DFT results

| Formula | Space group | Case | Theory | Result |
|---|---|---|---|---|
| MgZn₄S₅ | P3m1 | - | TASK | TASK-calculated energy separation between the lowest direct gap and the fundamental gap 0.00 eV |
| PuBi₂ | Cmcm | (021) face | r2SCAN+rVV10 | surface energy γ 0.71 J/m2 |